Q: What does SCAN0 give for BiSc3Te6 (R3m)?
A: The computed min. direct gap is 2.230 eV.

Q: What does DFT (LDA) give for CsRb2MgBr5 (Immm) (remark: doubtful)?
A: The direction-averaged hole mass m_h (harmonic mean) is 1.650 m0.

Task: estimate the SevenNet-0 (machine-learned potential) result for TiSi3C4 (P-4m2).
Answer: atomic volume 11.1 Å3/atom

Task: estimate the PET-OMat-S (machine-learned potential) result for Cd3Zn3S2Se4 (P3m1) (remark: without LO-TO splitting).
Answer: highest optical phonon frequency at Γ 299 1/cm